Simulation summary

[r2SCAN+rVV10] Fm-3m Ni(111) on R-3 Y6WO12(10-11): minimum atom–atom distance between film and substrate = 2.00 Å, interface dipole potential = 1.60 eV
[r2SCAN+rVV10 with HSE06 band edges] BaZnF4(010) [Cmc21] covered by RuAl(110) [Pm-3m] (remark: this method failed a lab check: a barrier's change between two metals on one substrate): Schottky barrier Φ_n = 1.70 eV, Schottky barrier Φ_p = 5.47 eV